DFT results

Ge–Ge oxidation in GeHF2–GeH3 (Ge cluster model) by CH3CO3H(aq), 3 extra explicit H2O, [etchant] = 1 M, multistep oxidation pathway by r2SCAN-D4/SMD//B3LYP-D4 (remark: this method missed its lab check; in ωB97M-V/SMD it lies below a neighboring minimum, so is no barrier from that side) -> ΔG_TS1 referenced to the separate reactants (Ge–O bond making and H transfer, T = 25 °C) 20.2 kJ mol⁻¹
amorphous organosilicate dielectric (SiCOH) containing one -CH3 group per silicon atom (simulated as Si22C22O33H66), one H2O molecule, deepest energy well in a single cell, centered 2.72 Å from the closest atom of the undisturbed matrix, with a closest contact of 2.14 Å between H and O by PBE0-D3(BJ) on r2SCAN+rVV10 geometries (remark: not checked against measurements; the glass is a bond-switching model) -> E(host + dissolved gas) − E(host) − E(free gas) -0.50 eV
COH adsorbed on Ir(111) by rev-vdW-DF2 (remark: this method missed its lab check) -> formation energy w.r.t. CH4(g) + H2O(g) + H2(g) 0.77 eV
aqueous [Y(C2H4NO2)(H2O)6]²⁺ ion, dodecahedral, singlet, ligand bound by 1 amine N and 1 carboxyl O; ligand, in any protonation state: glycinate by B3LYP-D4/C-PCM with no outer waters -> max. harmonic vib. freq. 3839 cm^-1